Simulation summary

crystal  system  theory  remark  thermodynamically stable charge state with Fermi level at the valence band edge of β-Ga2O3 [e]  most stable charge state q with Fermi level at the conduction-band minimum of β-Ga2O3 [e]
O vacancy with added H near the interface of amorphous Al2O3 on β-Ga2O3(-201)  5.0 angstroms inside the Al2O3 (amorphous) from interface 1  HSE06 hybrid DFT  one site in one model; shallow levels aren't counted; the passivant doesn't stay bonded at the defect  3  1
Al on Ga's site with added H near the interface of amorphous SiO2 on β-Ga2O3(-201)  2.5 Å into β-Ga2O3 from interface 1  HSE06 hybrid DFT  one site in one model; shallow levels aren't counted; its depth differs with its charge  3  1